Calculated properties

| Compound | System | Theory | Remark | Result |
|---|---|---|---|---|
| α-cristobalite SiO$_2$(101) surface with 4.9 single silanol groups/nm² | reaction O-Zr(MeCp)2(OMe)* + NH3 → O-Zr(MeCp)2(NH2)* + MeOH (co-reactant's ligand exchange; following O-H* + Zr(MeCp)2Me(OMe) → O-Zr(MeCp)2(OMe)* + CH4; the grafted Zr is bonded to one O of the surface), 1.63 nm² cell | transition-state theory on HSE06-D3(BJ)//r2SCAN+rVV10 with a ωB97M-V cluster correction | r2SCAN+rVV10 missed its lab check on barriers; the products lie above the transition state | log10 of the barrier-crossing rate in s⁻¹ per vacant site from the gas phase at 100 °C and 1 Torr 0.0; log10 of the barrier-crossing rate in s⁻¹ per vacant site from the gas phase at 200 °C and 1 Torr 0.5; log10 of the barrier-crossing rate in s⁻¹ per vacant site from the gas phase at 300 °C and 1 Torr 0.8; log10 of the barrier-crossing rate in s⁻¹ per vacant site from the gas phase at 400 °C and 1 Torr 1.0; decadic logarithm of the unimolecular rate constant (s⁻¹) for reaction of the adsorbed complex at 100 °C 5.2; decadic logarithm of the unimolecular rate constant (s⁻¹) for reaction of the adsorbed complex at 200 °C 6.7 |
| hydroxylated m-HfO$_2$($\bar{1}$11) surface with 2.3 nm⁻² terminal OH, 2.3 nm⁻² bridging OH and 2.3 nm⁻² H$_2$O | reaction O-H* + Si2Cl6 → O-Si(SiCl3)Cl2* + HCl (first ligand exchange; SiCl3 = trichlorosilyl), 1.31 nm² cell | r2SCAN+rVV10 | not checked against measurements; includes a rearrangement of the surface; other bonds change too | adsorption energy prior to reaction (negative values indicate binding) -0.92 eV |